First-principles data

Task: estimate the DFT-PBEsol result for Ni$_{4}$CoNb (space group No. 216).
Answer: computed electronic band gap 0.00 eV

Q: What does SCAN+rVV10 give for SiSSe (space group No. 12)?
A: The computed electronic band gap is 2.50 eV.